{"formula": "alpha-cristobalite SiO2 (101) surface carrying 4.9 × 10¹⁴ single silanols/cm²", "case": "band of the antisymmetric Sn-O stretch of OH bonded to Sn (one mode per cell) at the reacting site before the step Sn-O-H* + HfCl4 → Sn-O-HfCl3* + HCl (earlier: SnCl4 binds at O-H and loses Cl as HCl, then H2O replaces the grafted group's Cl with OH, releasing HCl (three times)), 1.6 nm² supercell", "xc": "rev-vdW-DF2", "average length of the bonds undergoing the stretching vibration [Å]": 2.006}